DFT results

formula	symmetry	functional	energy of formation [eV/atom]
monoclinic Fe2SrO5	C2/m	r²SCAN+U	-1.88